crystal & symmetry & system & method & result \\
\hline
LaHBrI & P6_3mc & - & PET-MAD-S 1.6+D3(BJ) (machine-learned potential) & elastic constant C44 6.85 GPa; Poisson's ratio (Hill average) 0.240 \\
WVS2Te2 & P3m1 & lattice fixed to that of NbWS2Te2 & DFT (r2SCAN) & calculated band gap 0.0 eV \\